{"compound": "indium telluride (In7Te10)", "space_group": "#155", "system": "chlorine in an interstitial position (Cl_i)", "method": "r2SCAN+rVV10, against HSE06's band edges", "donor energy level below the bottom of the conduction band [eV]": 0.81, "energy of the defect's acceptor level (E_VBM = 0) [eV]": 0.91, "depth ΔE of the deepest defect level from the closer of E_c and E_v [eV]": 0.81}